Simulation summary

Ba10Ni5O17 (space group Immm) | r²SCAN | Young's modulus (Y) 111 GPa
Li8Mn3Ge4O15 (space group Cm) | r2SCAN+U | Young's modulus (Y) 97 GPa